compound & space group & case & functional & remark & result \\
\hline
Pb2SnSSe2 & Imm2 & - & N12 & doubtful: it includes the strain energy of another functional's geometry & E_f -0.42 eV/atom \\
CuNi2Hf(100) & I4/mmm & 3.8 Å thick film & r²SCAN & - & avg. NN distance rNN 2.451 Å; film thickness (nucleus to nucleus) 2.135 Å; smallest interatomic separation 2.395 Å \\
Cd2Sr & - & (110)-oriented film, ~11 Å thick & WC & - & workfunction 3.11 eV \\
YSc2N3 & Cmcm & (100) surface, 5.7 Å film & HSE & - & surface energy σ 1.61 J/m2 \\
CaRhAl11 & P-1 & - & GGA-PBEsol & - & N(E) within ~0.4 eV of EF 0.374 states/eV per atom \\
L21 AlPd2Ti(110) & - & 19.7 Å thick film & HISS & - & workfunction 4.25 eV \\
Zn3Cu2Pd & P4/mmm & - & LDA & - & V/N 12.2 A^3/atom \\
PdPtCa2(110) & Fm-3m & 9.7 Å thick film & r²SCAN+SOC & doubtful & N(E) within ~0.2 eV of EF 0.330 states/eV per atom \\
Rh5NbSi & P4/mmm & neutral Rh on the Si site, 28-atom supercell & r²SCAN & - & N(E) within ~0.4 eV of EF 0.852 states/eV per atom \\
Hf2Zr5C3N4 & Cm & neutral C-on-N antisite (site 3 of 4), 42-atom cell & HISS & - & N(E) within ~0.4 eV of EF 0.175 states/eV per atom \\
Sc2Co3Pt & R-3m & neutral Sc vacancy, 24-atom cell, from the pure elements & r²SCAN & doubtful & ΔEf 2.95 eV \\
Sc5Ir3 & P63/mcm & neutral Sc-on-Ir antisite, 32-atom cell & r²SCAN+SOC & - & N(E) within ~0.4 eV of EF 0.823 states/eV per atom \\
pyrochlore lanthanum stannate & - & Si replacing Sn, site fraction 1/8 & vdW-DF2 & doubtful: it includes the strain energy of another functional's geometry & substitution energy -1.38 eV \\
Ti2TaGe2 & P4/mbm & (100) surface, 13.5 Å film & GGA-PBEsol & - & workfunction 4.25 eV \\
Mg2C3 (magnesium sesquicarbide) & C2/m & (010) facet, 11.6 Å thick film & LDA & doubtful: it includes the strain energy of another functional's geometry & surface energy σ 0.90 J/m2 \\
SrIrCuZn & R3m & - & optB88-vdW & - & N(E) within ~0.2 eV of EF 0.452 states/eV per atom; average band velocity magnitude at EF 4.761 10⁵ m/s \\